Calculated properties

According to DFT (r2SCAN), hexagonal NaBeAs (P63/mmc) has an elastic shear modulus of 38 GPa and a Young's modulus of 89 GPa.
At the hybrid DFT (HSE06) level, monoclinic AlGeO3 (C2/m) shows a calculated direct band gap of 6.15 eV and a calculated band gap in the presence of spin-orbit coupling of 5.85 eV.
According to hybrid DFT (HSE06), orthorhombic SrLa2BeO5 (Pna21) has a mean atomic volume of 13 A^3/atom.
At the r2SCAN+DMFT at 600 K with no U on the anions level, trigonal Ti3O (P-31c) shows a DMFT optical conductivity integrated up to 0.5 eV, normalized to the band-structure value of 103 %, a daylight transmittance of a 10 nm film of the metal from dynamical mean-field theory of 21 %, a flat-surface solar absorptivity calculated by DMFT of 43.6 %, a DMFT absorption coefficient at 5000 nm of 14.2 per μm, a DMFT-calculated reflectivity R at λ = 5000 nm of 69 % and an E_g from paramagnetic DMFT optics of 0.0 eV.
At the HSE06, intrinsic part, bands filled at 300 K level, cubic Os2TaAl (Fm-3m) shows a HSE06 SHC of 16 ħ/e S/cm and a σ_SH (HSE06, spin ∥ spin current) of 0 ħ/e S/cm.
According to hybrid DFT (HSE06), orthorhombic Zn2BeO3 (Cmc21) has a formation energy per atom of -2.0 eV per atom.
At the r2SCAN+U level, NiMn2V3(AsO4)6 (R3) shows a formation energy per atom of -1.7 eV per atom.
At the hybrid DFT (HSE06) level, beta-dirubidium oxalate shows a calculated direct band gap of 4.69 eV and a calculated band gap in the presence of spin-orbit coupling of 4.69 eV.
According to AMSET without the carriers' screening of phonons (r2SCAN's bands fitted to HSE06's, with spin-orbit coupling), Sr5As3Cl (P63/mcm) has an AMSET hole drift mobility at T = 600 K of 32 cm² V⁻¹ s⁻¹, a p-type PF_max (AMSET, 600 K) of 2.4 μW/(cm K²), a Seebeck coefficient calculated with AMSET at 600 K and a hole concentration of 10¹⁹ cm⁻³ of 208 μV K⁻¹, a peak p-type ZT at 600 K with an assumed lattice thermal conductivity of 0.13, an AMSET hole mobility along the second-best axis at 600 K of 17 cm² V⁻¹ s⁻¹ and an intrinsic hole–polar-phonon scattering rate at 600 K of 241.2 per ps.
At the hybrid DFT (HSE06) level, CuGaTeS (I212121) shows a calculated band gap E_g of 1.3 eV.
At the r2SCAN+rVV10 level, the (302) facet of cubic thallium dodecahydro-closo-dodecaborate (Tl2B12H12) (Fm-3) (remark: perhaps lowered by a distortion) shows a surface formation energy of 0.2 J/m^2.
According to DFT (r2SCAN), orthorhombic bismuth metasilicate (Cmc21) (gap: HSE06, wavelength: 248, thickness: 500) has a calculated Kane energy E_P of the lowest direct interband transition of 1.53 eV.
At the DFT (r2SCAN) level, orthorhombic CaMg4Ir (Cmcm) shows a spectral width of the hyperbolic region of 0.00 eV, a C* (CIE L*C*h) of 5, a lightness L* of 86, an a* value of 2, a yellowness (b*) of 4 and a minimum plasma energy over polarizations of 3.64 eV.
At the r2SCAN+rVV10, harmonic level, rhombohedral In3Se4 (R-3m) shows a lowest zone-centre optical mode frequency calculated with r2SCAN (negative if imaginary) of 33 cm⁻¹, a highest zone-centre mode frequency from r²SCAN, neglecting LO–TO splitting of 201 cm⁻¹, a lowest r2SCAN vibrational frequency among modes that double the unit cell (negative for an imaginary mode) of 13 cm⁻¹, a max. imag. phonon freq. (r2SCAN, listed as negative, 0 if none) of 0 cm⁻¹, a max. phonon freq. (r2SCAN) of 202 cm⁻¹ and an average phonon frequency (r2SCAN) of 119 cm⁻¹.
According to r2SCANh, orthorhombic La3AlSe6 (Cmc21) has a formation energy per atom of -2.1 eV per atom.
At the AMSET without the carriers' screening of phonons (r2SCAN's bands fitted to HSE06's, with spin-orbit coupling) level, monoclinic LaY3S6 (P21/m) shows a fraction of electron scattering due to polar phonons in the pure crystal at 900 K of 97 %, an n-type power factor anisotropy at 900 K (AMSET, best-axis peak over worst-axis value at the same doping) of 16.2, an n-type PF_max at 900 K (AMSET, best axis) of 7.6 μW/(cm K²), an electrical conductivity σ calculated with AMSET for 10¹⁹ cm⁻³ electron doping at 900 K of 8 S/cm and an electron mobility at n = 10¹⁹ cm⁻³ and 900 K (AMSET) of 5 cm² V⁻¹ s⁻¹.